Simulation summary

DFT-r2SCAN predicts that vacancy-assisted Mo migration in purple gold (Fm-3m) (on the Al sublattice, in a pair with one Al vacancy) has a Bader charge of Mo in the lowest-energy configuration of -0.84 e, a m_Mo, lowest-energy state of 0.19 μ_B, a defect relaxation volume in the ground state of -0.5 Å³, a shortest Mo–Al interatomic distance in the most stable configuration of 2.65 Å and a shortest Mo–Au interatomic distance in the most stable configuration of 2.96 Å. PBEsol with a finer k-mesh on r2SCAN+rVV10 geometries gives the Mo(110)/w-Al0.67Sc0.33N(0001)/Mo(110) capacitor in short circuit (8 cation planes thick, ordered alloy with zigzag chains of the rarer cation, bcc Mo strained to fit the film, single domain, with Mg in place of all the outermost cations at its top interface, polarized away from the top interface) (remark: the same calculation in HSE06 missed its lab check) an electron Schottky barrier height with polarization pointing away from the interface of 1.32 eV, a φ_Bn at the interface where P points from the film into the electrode of 1.05 eV, a hole barrier Φ_h at the interface with negative bound polarization charge of 1.39 eV and a Schottky barrier for holes Φ_Bp (P toward the contact) of 1.66 eV. ωB97M-V//r2SCAN+rVV10 predicts that the reaction H(g) + Cl* → HCl(g) (abstraction by a radical) at a surface C atom on otherwise H-covered 2×1 surface of diamond(001) (with an H-terminated C neighbour, 1.01 nm² supercell) (remark: r2SCAN+rVV10 missed its lab check on barriers) has a forward reaction barrier from the adsorbed state of 0.30 eV, a transition state energy with respect to the isolated reactants of 0.34 eV, a reverse activation energy from the adsorbed products of 1.01 eV and a maximum uphill energy along the full pathway through desorption, from any state to any later one of 0.34 eV. r2SCAN+rVV10 gives a surface Cu atom (bonded to 9 Cu, and to C of the adsorbate; 0.1 Å above the adsorbate-free surface's top heavy atom; one of 6 alike) beside the adsorbed product of the step W(CO)5* → W(CO)4* + CO* (earlier: W(CO)6 dissociates at its bond to CO) on bare Cu(111) (coverage 1.14 per nm²) (remark: the product may have lower forms) a shortest Cu–Cu bond of 2.50 Å, a largest bond length d(Cu–Cu) of 2.58 Å and a distance from surface Cu to the bonded C atom of the adsorbate of 2.04 Å. PBEsol on r2SCAN geometries gives a lattice S atom given an initial recoil energy in tungsten disulphide (2H, 3-fold W-coordinated PKA, 150 atoms, T = 0 K, r2SCAN+rVV10 lattice constants, PKA direction [-0.11 -0.89 1 -0.55] at 104° to a bond, impact parameter 1.1 Å on the S atom 4.7 Å ahead, one run, E_PKA = 15.7 eV) (remark: not checked against measurements) a total formation energy of the relaxed residual defects of 6.67 eV. DD-r2SCAN gives interstitial O neighboring O at the N position in β-silicon nitride (N site in a shell of 3 Si, mean radius 1.73 Å, charge states 0 and -1 with net moments of 1 μB and 0 μB respectively) an offset ΔQ of the potential energy curve minima for charge states 0 and -1 of 3.27 amu^½ Å and a max. atomic displacement, 0/-1 of 0.41 Å. HSE06 on r2SCAN geometries predicts that an H atom (neighbours In at 1.82 Å (which has 6 O), In at 2.24 Å (4 O), In at 2.26 Å (5 O); nearest O at 2.27 and 2.41 Å) at an O vacancy with one H 2.3 Å away (charge 0; as H on metal; the missing O was bonded to 3 In; the metals nearest to the vacant site are In at 1.9 Å, In at 2.1 Å, In at 2.2 Å, In at 2.9 Å and In at 3.3 Å) in amorphous indium zinc oxide with an atomic In:Zn ratio of 5:1 (remark: a learned potential made the glass; it may ionize in a larger cell; this form is never the stable one in HSE06) has a s-projected atomic spin population (PAW sphere) of 0.019 electrons. DFT-HSE06 gives Nb on Hf's site in monoclinic HfO2 (P21/c) (charge 0, spin 1/2, about C1 symmetry, nucleus: Nb with 7 O at 2.00 to 2.26 Å, part of the defect and with the most spin) (remark: transition-metal guests' couplings missed their lab check; the orbital term is left out, and may be large) an anisotropic hyperfine constant b of ⁹³Nb (A∥ = a + 2b) of 112 MHz. r2SCAN ΔSCF on r2SCAN+rVV10 geometries predicts that a surface Ru atom (bonded to 2 H and 9 Ru; level with the adsorbate-free surface's top heavy atom; one of 3 alike) beside reacted Mo(NtBu)2(NMe2)2 (turned into C12H31MoN4 (with H from the slab, with no bond to the surface)) on H_fcc/Ru(0001) at θ_H = 1 (coverage = 0.63/nm2) (remark: its lab check passed, but had no case like this; other products may be lower) has a Ru 3d5/2 core-level binding energy relative to E_F (calibrated against one experimental peak) of 279.71 eV, a ΔBE(Ru 3d5/2) vs. the substrate peak of -0.29 eV, a ΔBE_initial(Ru 3d5/2) vs. substrate peak of -0.22 eV and a Ru 3d5/2 final-state shift vs. the substrate line of -0.07 eV. r2SCAN on r2SCAN+rVV10 geometries predicts that a surface Co atom (bonded to 9 Co, and to C of the adsorbate; 0.1 Å above the adsorbate-free surface's top heavy atom; one of 2 alike) beside the adsorbed product of the step OMe* → O* + CH3* (earlier: OMe is adsorbed alone) on bare Co(0001) slab (coverage = 1.19/nm2) (remark: the product may have lower forms) has a Bader effective charge of cobalt in the ground state of 0.11 e, a Co Bader charge (core-hole state, incl. hole charge) of -0.01 e, a site-resolved Co spin moment in the electronic ground state of 1.77 μ_B and a local spin moment of Co in the presence of the core hole of 0.47 μ_B. RPBE + harmonic transition-state theory on rescaled r2SCAN geometries and vibrations gives O migration by the interstitial mechanism in MoN (Pnma) (at rest O takes a site of N and pushes that atom out, in the fastest direction, along [010], under 1 bar each of H2O and H2, as if the solution stayed dilute and no compound formed) (remark: not checked against measurements; the defect's cell may have distorted, which slightly raises its energy; the lowest interstitial has a host atom off its site, which may take a high barrier to reach; in the undisturbed crystal it would dissolve less, bind to vacancies much more strongly and perhaps move faster; the small cell strains the saddle, raising its energy; one saddle of the network is mostly a move of host atoms, with an assumed prefactor; one hop wasn't confirmed by a DFT saddle, so a barrier may be higher; a lower path may have been missed; reaching this path from the most stable site may cost more) a log10 P (permeability in atoms/m/s, T = 100 °C) of -59.2, a log10 P (permeability in atoms/m/s, T = 400 °C) of -24.0 and a log10 P (permeability in atoms/m/s, T = 800 °C) of -7.5. r2SCAN+rVV10 on rev-vdW-DF2 geometries predicts that an ordered monolayer of the carboxylic acid C7H6O2 (R-COOH → RCOO* + H*, R = phenyl, H* on a surface anion) on bare hex-La2O3(0001) (packing density 2.99 molecules/nm², 2 per supercell) (remark: this kind of calculation missed its lab check; such changes were mostly too negative; includes a rearrangement of the surface) has a ΔWF upon coating (vacuum-level offset, band bending not included) of -0.95 eV. r2SCAN+rVV10//rev-vdW-DF2 predicts that the dissociation of adsorbed CH2CCHCCH2 to adsorbed CH2CCCCH2 and H on Sc/Si-terminated ScSi(010) (unit cell with c < a < b) (remark: not checked against measurements) has a reaction energy relative to isolated adsorbed species, without coadsorbate interactions of 0.10 eV. r2SCAN+rVV10 predicts that polar orthorhombic (Pca21) ZrO2 with Ba on 3.12% of the cation sites and Mo on 3.12% of the cation sites (stress-free, one quasi-random Zr30BaMoO64 cell, uniform polarization reversal with oxygen crossing the cation planes, through Pbcm) (remark: not checked against measurements) has a ΔE_sw (switching barrier) of 116.2 meV per formula unit, an energy of the polarization-reversed state with respect to the starting state, for a fixed dopant arrangement of 1.1 meV per formula unit and a half the switched polarization along c of 67.4 μC cm⁻². HSE06 on r2SCAN+rVV10 geometries predicts that strontium-doped Hf0.5Zr0.5O2, antipolar orthorhombic phase (Pbca), 3.12% of cation sites doped, 1.56% of oxygen sites vacant as compensation (epitaxial constraint: polar phase (111), biaxial strain +2%, orientation of lowest energy for this phase, 1 SQS, Zr16Hf15SrO63) (remark: not checked against measurements) has an energy relative to the polar o-phase (Pca2_1) film of -2.2 meV per formula unit. HSE06-D3(BJ)//r2SCAN+rVV10 predicts that the etch step (*N)(*O)2Si(NH2) + HCl(g) → (*N)(*O)SiCl(NH2) + *OH (HCl breaking the Si-O back bond) on a-Si2N2O slab carrying 1.7 NH2, 3.4 OH and 3.4 NH per nm² of surface (fourfold-coordinated Si, initially 1.63/1.64 Å from its O neighbors and 1.71/1.72 Å from its N neighbors, 1.63 Å bond dissociates, 1.18 nm² simulation cell) (remark: one patch of a glass that a learned potential made; one site of one small amorphous model; the surface is metastable, as it has a lower form) has a calculated energy gap E_g of the thin slab with its surface states prior to the reaction of 5.19 eV, a highest occupied level of the slab relative to the vacuum level before reaction of -6.25 eV and a slab conduction band minimum (CBM) including surface states, relative to vacuum, before reaction of -1.06 eV.